Lu2S4Zn (Fd-3m); PBE+D3(BJ) (remark: doubtful: it includes the strain energy of another functional's geometry); formation energy -1.77 eV per atom